First-principles data

the reaction SiH2Cl2* → SiHCl2* + H* on Si-terminated CoSi2(111) precovered with 6.3 CH2CHCH2 per nm², 1.12 nm² cell by optB88-vdW//rev-vdW-DF2 (remark: the same calculation in rev-vdW-DF2 missed its lab check on clean surfaces' barriers; the surface itself rearranges; the search may have missed a lower arrangement of the layer; the barrier may be too low, as DFT didn't follow the whole path; a lower path may have been missed) -> reaction barrier measured from the adsorbed reactant 2.04 eV, E_TS relative to the gas-phase reactant 1.47 eV
the reaction SiF2(CH3)2* → SiF2CH3* + CH3* on W(110) by rev-vdW-DF2 (remark: this method missed its lab check; the saddle is mainly another motion than the bond's breaking) -> reaction barrier measured from the adsorbed reactant 0.63 eV, E_TS relative to the gas-phase reactant 0.20 eV
elementary step NH₂* + * → NH* + H* on tetragonal MoSi₂(112) with Si termination by r2SCAN+rVV10//rev-vdW-DF2 (remark: the same calculation in rev-vdW-DF2 missed its lab check) -> reaction barrier measured from the adsorbed reactant 1.74 eV
BOC(CF₃)(CHC(CF₃)(O))* → hfac* + B* on the Ru(0001) surface, hfac: hexafluoroacetylacetonate by RPBE//rev-vdW-DF2 (remark: the barrier may be too low, as DFT didn't follow the whole path) -> reaction barrier measured from the adsorbed reactant 1.25 eV
the reaction MoO(NH2)Cl* → MoO(NH2)* + Cl* on Mo/N-terminated β-Mo2N(001) by r2SCAN+rVV10//rev-vdW-DF2 (remark: the same calculation in rev-vdW-DF2 missed its lab check) -> reaction barrier measured from the adsorbed reactant 0.06 eV
breakdown of CH₃C(CH)NC already adsorbed on Ni/Si-terminated NiSi(111) into CH₃CCH* and CN* by optB88-vdW//rev-vdW-DF2 (remark: the same calculation in rev-vdW-DF2 missed its lab check; the surface itself rearranges) -> reaction barrier measured from the adsorbed reactant 0.68 eV
SiHCl(ads) → SiCl(ads) + H(ads) on the Ir(111) surface by rev-vdW-DF2 (remark: this method missed its lab check; the saddle is mainly another motion than the bond's breaking) -> reaction barrier measured from the adsorbed reactant 0.20 eV
reaction Ti(CH3)2(Cp)* → Ti(CH3)2* + (Cp)* on Si-terminated C49-TiSi2(021) (axes a < c < b) by RPBE//rev-vdW-DF2 -> reaction barrier measured from the adsorbed reactant 1.56 eV
the reaction CH3I* → CH3* + I* on Co(0001) by optB88-vdW//rev-vdW-DF2 (remark: the same calculation in rev-vdW-DF2 missed its lab check) -> reaction barrier measured from the adsorbed reactant 0.37 eV, E_TS relative to the gas-phase reactant -0.56 eV
SiHCH₃(ads) → SiCH₃(ads) + H(ads) on the Mo(110) surface by optB88-vdW//rev-vdW-DF2 (remark: the same calculation in rev-vdW-DF2 missed its lab check; the saddle is mainly another motion than the bond's breaking) -> reaction barrier measured from the adsorbed reactant 0.24 eV
the reaction RhI* → Rh* + I* on Si-terminated MnP-type RhSi(011) (axes b < a < c) by optB88-vdW//rev-vdW-DF2 (remark: the same calculation in rev-vdW-DF2 missed its lab check; the top lies below the separated reactants or products) -> reaction barrier measured from the adsorbed reactant 0.50 eV
IrCl(CO)* → Ir(CO)* + Cl* step on the Si-terminated IrSi(011) slab (axes b < a < c) by optB88-vdW//rev-vdW-DF2 (remark: the same calculation in rev-vdW-DF2 missed its lab check) -> reaction barrier measured from the adsorbed reactant 0.39 eV
the reaction Cu(CH3C(O)CHC(CH2)O)* → Cu* + CH3C(O)CHC(CH2)O* on Cu(111) by r2SCAN+rVV10//rev-vdW-DF2 (remark: the same calculation in rev-vdW-DF2 missed its lab check) -> reaction barrier measured from the adsorbed reactant 0.64 eV
surface dissociation step CHNH₂* + * → CNH₂* + H* on Al/Ir-terminated IrAl(110) by RPBE//rev-vdW-DF2 -> reaction barrier measured from the adsorbed reactant 1.00 eV
cleavage of adsorbed CCN into CN* and C* at the CsCl-type RuSi(110) surface terminated by Ru and Si atoms by RPBE//rev-vdW-DF2 -> reaction barrier measured from the adsorbed reactant 1.46 eV
the reaction SiH3SiH2SiH2* → SiH2SiH2* + SiH3* on Si-terminated ZrSi2(021) (axes c < a < b) by rev-vdW-DF2 (remark: this method missed its lab check) -> reaction barrier measured from the adsorbed reactant 0.47 eV